Crystal & System & Theory & Remark & Desorption energy of the etch product [eV] \\
\hline
MgF2 (110) & reaction Mg(CH3CN)* + 2 F* → Mg vacancy + MgF2(CH3CN)(g) at a top Mg atom (originally bonded to 5 F), 1.58 nm² cell & rev-vdW-DF2//r2SCAN+rVV10 & not checked against measurements & 5.55 \\
fluorinated α-Al2O3(0001) with 10.2×10¹⁴ F/cm² & reaction Al(dmae)* + 2 F* → Al vacancy + AlF2(dmae)(g) (dmae = 2-dimethylaminoethoxide) at a top Al atom (originally bonded to 3 F and 3 O), in a rebuilt form of the surface, 1.37 nm² cell & ωB97M-V//r2SCAN+rVV10 & not checked against measurements; the surface has many rebuilt forms, and lower ones may exist & 6.12 \\
HfO2(-111) (monoclinic, chlorinated surface, 9.2 Cl/nm²) & reaction Hf(acnac)* + 3 Cl* → Hf vacancy + HfCl3(acnac)(g) (acnac = 4-iminopent-2-en-2-olate) at a top Hf atom (originally bonded to 4 O and 3 Cl), 1.31 nm² cell & ωB97M-V//r2SCAN+rVV10 & not checked against measurements; includes the strain of a crowded layer; may include a rearrangement of the surface & 2.56 \\
CoF2 (110) & reaction Co(CH3)2* → Co vacancy + Co(CH3)2(g) at a top Co atom (originally bonded to 5 F), 1.25 nm² cell & r2SCAN+rVV10 & not checked against measurements & 2.33 \\
α-PdCl2(110) & reaction PdBr2* → Pd vacancy + PdBr2(g) at a top Pd atom (originally bonded to 4 Cl), 1.55 nm² cell & HSE06-D3(BJ)//r2SCAN+rVV10 & not checked against measurements; another spin state is close in energy & 5.74 \\
ZnF2 (110) & reaction Zn(OiPr)* + F* → Zn vacancy + ZnF(OiPr)(g) at a top Zn atom (originally bonded to 5 F), 1.65 nm² cell & ωB97M-V//r2SCAN+rVV10 & not checked against measurements & 4.50 \\
clean MgO(100) surface & reaction MgCl2(THF)* + 2 H* (on O) → Mg vacancy holding 2 H + MgCl2(THF)(g) at a top Mg atom (originally bonded to 5 O), 1.41 nm² cell & RPBE//r2SCAN+rVV10 & not checked against measurements; a state may be metastable & 1.28 \\
FeF3(01-12), fivefold site & reaction FeBr* + 2 F* → Fe vacancy + FeF2Br(g) at a top Fe atom (originally bonded to 5 F), 1.33 nm² cell & r2SCAN+rVV10 & not checked against measurements; a state may be metastable & 4.74 \\
alpha-AlF3 (01-12), 6-fold coordinated site & reaction Al(py)2* + 3 F* → Al vacancy + AlF3(py)2(g) (py = pyridine) at a top Al atom (originally bonded to 6 F), 1.92 nm² cell & RPBE//r2SCAN+rVV10 & not checked against measurements; a state may be metastable & 2.52 \\
amorphous SiO2 at a free-OH density of 1.4 nm⁻² & reaction Si(HCOO)4* + 4 H* (on O) → Si vacancy holding 4 H + Si(HCOO)4(g) at a top Si atom (originally bonded to 4 O), 1.45 nm² cell & HSE06-D3(BJ)//r2SCAN+rVV10 & not checked against measurements; a state may be metastable; another Si also takes a fifth neighbour, which the equation doesn't show; one patch of a glass that a learned potential made; the site is in a strained three-membered ring; the surface is metastable, as it has a lower form & 1.97 \\
NiCl2 (10-14) with one NiCl2 unit added & reaction Ni(Me2amd)* + Cl* → NiCl(Me2amd)(g) (Me2amd = N,N'-dimethylacetamidinate) at the added Ni atom (originally bonded to 4 Cl), 1.44 nm² cell & HSE06-D3(BJ)//r2SCAN+rVV10 & not checked against measurements & 2.18 \\
clean CaO(100) surface & reaction CaCl2(NH3)2* + 2 H* (on O) → Ca vacancy holding 2 H + CaCl2(NH3)2(g) at a top Ca atom (originally bonded to 5 O), 1.37 nm² cell & rev-vdW-DF2//r2SCAN+rVV10 & not checked against measurements; a state may be metastable & 2.79 \\
clean Cu2O(111) surface & reaction CuCl(CO)2* + H* (on O) → Cu vacancy holding 1 H + CuCl(CO)2(g) at a top Cu atom (originally bonded to 1 O), 1.24 nm² cell & r2SCAN+rVV10 & not checked against measurements; a state may be metastable; its electronic state is in doubt & 2.69 \\
ZrO2(-111) (monoclinic, fluorinated surface, 18.0 F/nm²) & reaction Zr(OiPr)2* + 2 F* → Zr vacancy + ZrF2(OiPr)2(g) at a top Zr atom (originally bonded to 6 F; already out on the surface, 6.4 Å from its lattice site), in a rebuilt form of the surface, 1.33 nm² cell & r2SCAN+rVV10 & not checked against measurements; includes a rearrangement of the surface; the last uptake includes an O atom's return to its site; the surface has many rebuilt forms, and lower ones may exist; the surface is metastable, as it has a lower form & 3.39 \\
β-PbF2(111) surface & reaction Pb(OCH3)2* → Pb vacancy + Pb(OCH3)2(g) at a top Pb atom (originally bonded to 7 F), 1.35 nm² cell & HSE06-D3(BJ)//r2SCAN+rVV10 & not checked against measurements; may include a rearrangement of the surface; the vacancy's form may be peculiar to r2SCAN+rVV10 & 2.75 \\
NiF2(110) & reaction Ni(OCH3)2* → Ni vacancy + Ni(OCH3)2(g) at a top Ni atom (originally bonded to 5 F), 1.20 nm² cell & HSE06-D3(BJ)//r2SCAN+rVV10 & not checked against measurements & 5.28 \\